Calculated properties

[HSE06 at r2SCAN's lattice] wurtzite gallium mononitride (space group P63mc, No. 186), pair made of a Fe atom occupying a Ga lattice site and a Li interstitial, charge 0, Cs symmetry, local vibrational mode: the 3rd highest of 6, in a phonon gap (remark: its lab check passed, but had no case like this): ν_harm = 499 1/cm
[rev-vdW-DF2] Al(CH3)2 adsorbate on Al/Ni-terminated NiAl(110) with a preadsorbed Me-amd density of 3.0 nm⁻², 1.64 nm² cell, Me-amd: N,N'-dimethylacetamidinate: net Bader charge of the adsorbate = 0.58 e, change in work function due to adsorption = 0.11 eV, highest harmonic vibrational frequency of the adsorbate = 3033 1/cm
[r2SCAN-D4/SMD//B3LYP-D4] cleavage of the Si–O bond by H3PO4 in water for the Si(OSiH3)(OH)2-OSiH3 cluster model of SiO2, no further explicit waters, etchant at 1 mol/L, associative path (remark: this method missed its lab check): G(reactant complex) − G(separated reactants) at 25 °C = 12.0 kJ mol⁻¹, first transition-state free energy with respect to infinitely separated reactants (silicon–oxygen bond formation and hydrogen transfer, 25 °C) = 72.6 kJ mol⁻¹, free energy ΔG of the reaction intermediate referenced to infinitely separated reactants (adduct, 25 °C) = 63.8 kJ mol⁻¹, Gibbs energy ΔG of the post-reactive complex relative to the reactants at infinite separation (25 °C) = 22.3 kJ mol⁻¹
[HSE] sapphire (aluminum(III) oxide), pair made of a Hf atom occupying an Al lattice site and a N atom occupying an O lattice site, charge +1, spin 1/2, about C1 symmetry, nucleus: O with 4 Al at 1.87 to 2.01 Å, 2.73 Å from the atom with the most spin: ¹⁷O A_iso = -4.22 MHz, ¹⁷O anisotropic HFCC A_aniso (A∥ = A_iso + 2A_aniso) = -3.40 MHz, oxygen-17 quadrupole coupling constant (QCC) = 2.30 MHz, quadrupolar asymmetry parameter ηQ = 0.44, ∫(ρ↑ − ρ↓) dV over the atom's Voronoi cell = 0.018 electrons, atomic s spin population ρs (PAW sphere) = 0.001 electrons
[rev-vdW-DF2] 3-atom iron nucleus on the surface of monolayer MoSe2, unreacted with the surface (remark: the same calculation in r2SCAN+rVV10 missed its lab check; rests on an intact structure that is metastable against reacting with the surface; the flat form isn't level): heaped or upright form energy, taken relative to the flat-lying form = -0.10 eV
[GGA-PBEsol] V (vanadium metal) (space group Im-3m, No. 229), in tension along [100], other stresses relaxed (remark: the same calculation in r2SCAN missed its lab check; in r2SCAN an instability sets in before the peak): ideal tensile strength σ_ideal at the first Cauchy stress maximum = 19.8 GPa
[ωB97M-V//ωB97X-D3(BJ)] gas-phase silylation Mo((CH3)3CN)2Cl2 + Si2H6 → Mo((CH3)3CN)2(SiH3)Cl + SiH3Cl (remark: not checked against measurements): enthalpy of the singlet transition state relative to the separated reactants at 298 K = 114.1 kJ mol⁻¹
[r2SCAN+rVV10] α-cristobalite SiO2(101) with 4.9 single silanols per nm², reaction B-O-H* + TiCl4 → B-O-TiCl3* + HCl (next cycle's ligand exchange; following O-H* + BCl3 → O-BCl2* + HCl and then O-BCl2* + H2O → O-BCl(OH)* + HCl and then O-BCl(OH)* + H2O → O-B(OH)2* + HCl; the grafted B is bonded to one O of the surface), 1.63 nm² cell (remark: not checked against measurements): initial-state adsorption energy ΔE_ads (negative if energetically favourable) = -0.71 eV, overall reaction energy ΔE (isolated reactants → isolated products) = 0.26 eV, reaction energy at the best site found, after byproduct desorption and relative to the separated reactants = -0.04 eV, energy change on going from infinitely separated reactants to surface-bound products, before any desorb = -0.13 eV, desorption energy of the gas-phase product = 0.39 eV
[transition-state theory on r2SCAN+rVV10] MgAl2O4 in non-crystalline form, one He atom, at one cell's bottleneck, in a ring of 3 Al, 1 Mg and 4 O atoms, centred 1.79 Å from the nearest atom of the undisturbed glass, closest contact He to Al 1.87 Å (remark: not checked against measurements; a learned potential made the glass; uncertain by an order of magnitude or more; a real film may be far more permeable): log₁₀[P/(mol m⁻¹ s⁻¹ Pa⁻¹)] (that cell, dilute gas, 25 °C) = -43.4, log₁₀[P/(mol m⁻¹ s⁻¹ Pa⁻¹)] (that cell, dilute gas, 200 °C) = -32.4, log₁₀[P/(mol m⁻¹ s⁻¹ Pa⁻¹)] (that cell, dilute gas, 400 °C) = -26.8
[CCSD(T)//ωB97X-D3(BJ)] the gas-phase abstraction SiCl(CH3)3 + NH2 → SiCl(CH2)(CH3)2 + NH3 (remark: the same calculation in ωB97M-V missed its lab check on activation energies): activation enthalpy at 298 K relative to the separated reactants on the doublet surface = 34.7 kJ mol⁻¹
[r²SCAN] am-In2O3, 72 In atoms, defect-free, quenched sample 6 (remark: not checked against measurements; a learned potential made the glass): average initial-state In 1s binding energy shift of the 3 atoms coordinated by 4 O, relative to the average over all In atoms = 0.25 eV, average initial-state In 1s binding energy shift of the 25 atoms coordinated by 5 O, relative to the average over all In atoms = 0.16 eV, average initial-state In 1s binding energy shift of the 43 atoms coordinated by 6 O, relative to the average over all In atoms = -0.11 eV
[HSE] zincblende SiGe, Co atom occupying a Si lattice site, an ordered alloy, charge -1, spin 1, about Cs symmetry, nucleus: Co with 4 Ge at 2.36 to 2.41 Å, part of the defect and with the most spin (remark: transition-metal guests' couplings missed their lab check; the orbital term is left out, and may be large): isotropic HFC a_iso for cobalt-59 = -73.8 MHz, axial hyperfine interaction constant b for Co-59 (A∥ = a + 2b) = -30.0 MHz
[r²SCAN] extra carbon atom in an interstitial position near the Al2O3/SiC(0001) boundary (4H polytype), 0.6 Å into the amorphous Al2O3 from interface 2, the C face, (000-1), of 4H-SiC against Al2O3, bonded to 1 C + 1 O at charge +2, bonded to 1 Al + 1 C + 1 O at charge -4, Fermi level at the VBM of 4H-SiC, against graphite (remark: one site in one model; includes a wider rearrangement of the stack; not checked against measurements): ΔEf, charge state 0 = -0.16 eV, ΔEf, charge state -1 = 2.29 eV
[RPBE] H impurity at the Σ9 (221)[1-10] symmetric tilt grain boundary in body-centered cubic W, one solute atom per 0.90 nm² (remark: the same calculation in r2SCAN missed its lab check): E_seg at the most stable segregation site, relative to an interstitial site in bulk W (negative if bound) = -0.91 eV
[r²SCAN] amorphous indium gallium oxide with an atomic In:Ga ratio of 3:1, In atom (bonded to 6 O; 3.56 Å from the defect) at interstitial H (charge -1; as a hydroxyl; nearest metals In at 2.4 Å, In at 2.6 Å, In at 2.8 Å, In at 2.8 Å and In at 3.5 Å) (remark: such values missed their lab check, which had only other elements; a learned potential made the glass; it may ionize in a larger cell; metals trap two of the electrons, and in HSE06 such forms are almost never as stable as charge +1; includes a lasting rearrangement of the glass): ¹¹⁵In quadrupole coupling C_Q (eQV_zz/h) = 170 MHz, ηQ = 0.87
[RPBE] diffusion of the interstitial C along the Σ11 (113)[1-10] symmetric tilt grain boundary in fluorite CoSi2 (remark: not checked against measurements): migration energy barrier in the [1-10] direction = 0.99 eV, migration energy barrier in the [33-2] direction = 2.13 eV